Calculated properties

1. Ba3Fe10SnO20 (space group C2/m): r²SCAN+U net magnetization 0.0 μB per atom